Simulation summary

The (1 0 1) surface plane of Pb2SeTe (P4/nmm, #129) (8.4 Å film) was studied in r2SCAN meta-GGA, where its ionisation energy equals 4.54 eV.
Within r2SCAN+rVV10, Ni2ScGe2 (I4/mmm, #139) is found to have an average DOS within approximately ±0.2 eV of the Fermi level of 0.705 states/eV per atom.
Nb3Ti3Zr (P21/m, #11) was studied in r2SCAN meta-GGA, where its mean atomic volume equals 18.4 A^3/atom.
Ba3IrC3N3 (P63/m) was studied in r2SCAN meta-GGA, where its mean atomic volume equals 21.5 A^3/atom.
A neutral vacant carbon site (VC) (site 3 of 3) in SnSi5C3Ge3 (Pmm2, #25) (48-atom cell) was studied in r2SCAN meta-GGA, where its mean radial displacement of the defect's first coordination shell (positive outward) equals -0.056 Å and its maximum host-atom displacement Δr_max equals 0.268 Å.
The (0 1 0) surface plane of WTi5Ge2Si2 (Cmmm, #65) (4.4 Å film) was studied in GGA-PBEsol, where its work function equals 3.87 eV.
The (11-20) surface plane of Al3InN4 (R3m, #160) (8.0 Å film) was studied in MVS, where its ionisation energy equals 5.39 eV.
A neutral Ti vacancy (12-fold site) in Ti5Co (P63/mmc) (36-atom cell) was studied in r2SCAN meta-GGA, where its mean radial displacement of the defect's first coordination shell (positive outward) equals -0.230 Å and its maximum host-atom displacement Δr_max equals 1.426 Å.
A neutral Ir-on-Pt antisite (site 2 of 2) in La8IrPt5 (I-4) (28-atom cell, from the pure elements) was studied in r2SCAN+SOC (remark: doubtful: it includes the strain energy of another functional's geometry), where its defect formation enthalpy ΔH_f equals 0.76 eV.
The (0 0 1) surface plane of Y2Ge3 (Immm, #71) (12.5 Å film) was studied in DFT-LDA, where its computed band gap equals 0.00 eV.
Ga3AuAg3 (Amm2, #38) was studied in GGA-PBEsol, where its ΔH_f equals -0.03 eV atom⁻¹.
Ir3Cr (Pm-3m, #221) was studied in BLYP, where its average DOS within approximately ±0.4 eV of the Fermi level equals 0.781 states/eV per atom, its near-E_F spin polarization equals 34.52 % and its highest spin magnetic moment among all atomic sites equals 1.671 μ_B.